First-principles data

According to r2SCAN meta-GGA, an In atom (bonded to 5 O at 2.09 to 2.31 Å) in amorphous InGaZnO4 of low density (5.24 g/cm³) (defect-free, quenched sample 5) (remark: such values missed their lab check, which had only other elements; a learned potential made the glass) has a C_Q(¹¹⁵In) of -188 MHz and an electric field gradient asymmetry parameter of 0.55.